First-principles data

Within PBEsol, BaLaPd2Sb2 [#164] is found to have a theoretical band gap of 0.0 eV.
Within r²SCAN, the (11-20) surface of Li2Mg2Cu [R-3m] is found to have a work function of 3.7 eV.
MgZn2S3 [Cmc21] was studied in DD-RSH-CAM with spin-orbit coupling, where its theoretical excess of the least direct gap over the band gap by DD-RSH-CAM equals 0.00 eV.
An iron atom occupying a gallium lattice site in Ga4As3P [#215] was studied in r2SCAN, against HSE06's band edges, where its defect's acceptor level, above the valence-band top equals 0.71 eV and its defect's deepest level, from the nearer band edge equals 0.71 eV.
dicalcium manganate [#139] was studied in r²SCAN, where its formation energy equals -2.8 eV/atom.
Within r2SCANh, Al7W8TcO32 [Cm] is found to have a volume of 10 Å³/atom.
Within r²SCAN, Ba2HfS4 [I4/mmm] (gap: G0W0, wavelength: 589, thickness: 500) is found to have a theoretical Kane energy of the transition across the least direct gap of 0.00 eV.
A neutral O vacancy in CoTiO3 [R-3] (O-rich) was studied in r²SCAN, where its formation energy equals 5.3 eV.
SrFe2AsP [#107] was studied in r²SCAN, where its shear modulus equals 38 GPa and its Young's modulus equals 96 GPa.
A (201) slab of Hf2Pd2In [#127] was studied in r²SCAN, where its adsorption energy of F by r2SCAN equals -2.487 eV.
Within r2SCAN+rVV10, Ca2V3O8 [C2/m] is found to have a density of 3.89 g/cm³, an energy above competing phases of 34 meV/atom and a cohesive energy of 6.20 eV/atom.
Within r²SCAN, TiAlSi [#63] (no spin) is found to have a volume of 15 Å³/atom.
Within HSE06, K2SrP4O12 [I-4] is found to have a theoretical band gap of 7.6 eV.
Within r²SCAN, Sc2SnC MAX phase is found to have a volume of 18 Å³/atom.
Within r²SCAN, a (210) slab of V2FeGe [#131] is found to have a work function of 4.2 eV.
Rb2InGe4As7 [Cm] was studied in r2SCAN+rVV10, where its magnetic moment equals 0.0 μB/atom.
The (114) surface of BeCdSn2P4 [I-4] was studied in r²SCAN (remark: may be polar), where its surface energy equals 0.8 J/m2.
Within the study of doping limits (r2SCAN+rVV10, against HSE06's band edges), As2S3 [P21/c] is found to have a n-type doping limit below the conduction-band bottom of 0.37 eV, a p-type doping limit above the valence-band top of 0.07 eV and a higher doping limit of 0.37 eV.
ZnSc2Se4 spinel was studied in r2SCAN+rVV10, where its bulk modulus equals 71 GPa.
Within r²SCAN, a neutral oxygen-site vacancy in wolframite-type magnesium molybdate (O-rich) is found to have a formation energy of 4.8 eV.
Li3Pt3As2 [#199] was studied in r²SCAN, where its formation energy equals -0.5 eV/atom.
A (11-21) slab of Zr6NiAl2 [#189] (slab: large) was studied in RPBE, where its adsorption energy of H by RPBE equals -0.99 eV.
A neutral zinc-site vacancy in Cd2ZnTe3 [#9] (Zn-rich) was studied in r²SCAN, where its formation energy equals 2.7 eV.
Within r²SCAN, Hf3ZrO8 [P-1] is found to have a volume of 12 Å³/atom.
Within r²SCAN, a (10-14) slab of Ba2CuO2Br [#166] is found to have an ionization potential of 3.6 eV.
A (210) slab of Zr6Ru7Al16 [#225] was studied in r²SCAN, where its surface energy equals 2.1 J/m2.
Rb2Cd5As4 [#63] was studied in r²SCAN, where its bulk modulus equals 41 GPa.
Within r²SCAN, a neutral Zn vacancy in LiAgZn6 [Pmm2] is found to have a change of the net moment by a vacancy of 0.00 μB.
TaTe3 [#63] was studied in r2SCAN+rVV10, where its formation energy equals -0.3 eV/atom.
Within r²SCAN, Ca2MgGe2 [#12] is found to have a bulk modulus of 49 GPa.
Rb2W(O2)4 [P21/c] was studied in r2SCAN+rVV10, where its density equals 4.71 g/cm³, its energy above competing phases equals 259 meV/atom and its cohesive energy equals 4.27 eV/atom.
Within HSE06, cadmium thiogermanate [#9] is found to have a theoretical least direct gap of 2.45 eV. As measured, it has a band gap of 2.52 eV.